Computed values

When a loss peak (mostly the O-H stretch of hydrogen-bonded OH bonded to Si; the lower in wavenumber of 2 such) in the infrared difference spectrum (after less before, reacting groups only, field normal to the surface, 20 cm-1 line width) of the step O-H* + O-SiMe2(NMe2)* → (O)2SiMe2* + HNMe2 (earlier: SiMe2(NMe2)2 binds at O-H and loses NMe2 as HNMe2) on amorphous SiO2 with 4.1 OH per nm² (1.5 nm² cell) is calculated with r2SCAN+rVV10 (remark: not checked against measurements; one small patch, and a learned potential made the glass; the product may have lower forms), the loss of infrared intensity per cell, expressed as that of a single line of equal height is 170 km/mol.